First-principles data

Crystal & Space group & System & Functional & Result & measured \\
\hline
monoclinic Ta4W3Os2 & C2/m & - & PBE & ρ_calc 18.43 g/cc; E_hull (compound itself excluded from the hull) 88 meV/atom; atomisation energy per atom 8.45 eV per atom; total density of states (TDOS) at EF 0.54 per eV per atom & - \\
tetragonal V3Ni5Be8 & I4/mmm & - & r2SCAN+rVV10 & ρ_calc 5.69 g/cc; atomisation energy per atom 4.68 eV per atom & - \\
CoNi3H & Pm-3m & - & PBEsol & ρ_calc 8.92 g/cc; total density of states (TDOS) at EF 1.42 per eV per atom & - \\
orthorhombic RaCaSn & Pnma & - & r2SCAN & ρ_calc 5.32 g/cc; atomisation energy per atom 3.01 eV per atom & - \\
TiTa5Be2B & Fmm2 & - & r2SCAN & ρ_calc 12.78 g/cc; E_hull (compound itself excluded from the hull) 43 meV/atom; atomisation energy per atom 6.78 eV per atom; total density of states (TDOS) at EF 0.51 per eV per atom & - \\
orthorhombic Na3VO4 (sodium orthovanadate) & Pmn21 & - & PBE & ρ_calc 2.49 g/cc; E_hull (compound itself excluded from the hull) -105 meV/atom; atomisation energy per atom 4.81 eV per atom & Na3VO4 (cubic): density 2.722 g/cm³ \\
Ba3Se2Cl2 & R-3m & - & r2SCAN & ρ_calc 4.33 g/cc; E_hull (compound itself excluded from the hull) 26 meV/atom; atomisation energy per atom 4.57 eV per atom & - \\
monoclinic KCuCo3O8 & C2/m & - & r2SCAN+U & ρ_calc 3.80 g/cc; E_hull (compound itself excluded from the hull) 60 meV/atom & - \\
Ti2CO & C2/m & - & r2SCAN & ρ_calc 5.15 g/cc; E_hull (compound itself excluded from the hull) 13 meV/atom; atomisation energy per atom 6.90 eV per atom; total density of states (TDOS) at EF 0.26 per eV per atom & - \\
trigonal NiZr4S8 & P3m1 & - & r2SCAN & ρ_calc 4.12 g/cc; atomisation energy per atom 5.60 eV per atom & - \\
cubic Cs2NbVN4 & F-43m & - & PBE & ρ_calc 4.77 g/cc; E_hull (compound itself excluded from the hull) 5 meV/atom; atomisation energy per atom 5.14 eV per atom & - \\
tetragonal LaNbN2I2 & I4mm & - & r2SCAN+rVV10 & ρ_calc 5.57 g/cc; E_hull (compound itself excluded from the hull) 126 meV/atom; atomisation energy per atom 5.30 eV per atom & - \\
rhombohedral Ag3NdTe3 & R-3 & no spin & PBE & ρ_calc 6.98 g/cc & - \\
PaIrAl & P-62m & - & r2SCAN & ρ_calc 12.96 g/cc; atomisation energy per atom 6.66 eV per atom; total density of states (TDOS) at EF 0.493 per eV per atom & - \\
rhombohedral CaSiF6 (calcium hexafluorosilicate) & R-3 & - & PBE & ρ_calc 2.45 g/cc; E_hull (compound itself excluded from the hull) -47 meV/atom; atomisation energy per atom 5.16 eV per atom & CaSiF6 (phase not stated): density 2.66 g/cm³ (291 K) \\
rhombohedral Sb3AsTe3 & R3m & - & r2SCAN+rVV10 & ρ_calc 6.44 g/cc; E_hull (compound itself excluded from the hull) 27 meV/atom; atomisation energy per atom 2.78 eV per atom; total density of states (TDOS) at EF 0.037 per eV per atom & - \\